First-principles data

DD-PBE0 on HSE06 geometries predicts that a substitutional Al impurity at the Hf site adjacent to a substitutional Ta impurity at the Hf site in monoclinic HfO2 in P2_1/c (charge -1, spin 1/2, about C1 symmetry, nucleus: Hf with 7 O at 2.04 to 2.27 Å, 3.45 Å from the atom with the most spin) (remark: hardly checked against measurements for such a metal; the isotropic part lacks core polarization) has an isotropic hyperfine coupling constant of ¹⁷⁷Hf of 7.44 MHz and a ¹⁷⁷Hf dipolar HFC A_dip (A∥ = A_iso + 2A_dip) of 0.27 MHz.

HSE06 predicts that a substitutional Ga impurity at the Hf site adjacent to a H interstitial in ordered Hf0.5Zr0.5O2 in Pc (polar orthorhombic phase, Hf and Zr in alternate (001) planes, charge +1, spin 1/2, about C1 symmetry, nucleus: Hf with 7 O at 2.02 to 2.23 Å, 2.02 Å from the atom with the most spin) (remark: a lower, rearranged state exists; the isotropic part lacks core polarization) has an isotropic hyperfine coupling constant of ¹⁷⁷Hf of -25.8 MHz and a ¹⁷⁷Hf dipolar HFC A_dip (A∥ = A_iso + 2A_dip) of 0.66 MHz.